Hf3Br2Cl4 (P3m1); HSE06+D3; me* 0.58 mₑ
NbGe (Immm); DFT (r2SCAN); transverse wave speed cT in a polycrystalline solid 3.125 km s⁻¹; elastic Debye temperature θD 398.8 K
PtCo3Ni (R3m); DFT-PBEsol; formation energy 0.05 eV/atom
Ta5Cr2 (R-3m), using the Ta5Mo2 cell parameters; DFT (LDA); electronic DOS in a window of about ±0.2 eV centered on the Fermi energy 1.157 states/eV per atom
TiZrW2C4 (P2/m); OFR2; electronic DOS in a window of about ±0.2 eV centered on the Fermi energy 0.300 states/eV per atom
Mg3Pb4S7 (R-3m), at p = 1.5 GPa; DFT (r2SCAN); volume change -2.190 %
Rh5Cu2 (Immm); DFT (r2SCAN) (remark: doubtful: the average over energy may be far from the value at the Fermi level itself, and can even change the other way); electronic DOS in a window of about ±0.2 eV centered on the Fermi energy 1.257 states/eV per atom
Sc2Pt2Al (Immm); PET-OMat-S (machine-learned potential) (remark: without LO-TO splitting); ω_max(Γ) 357 1/cm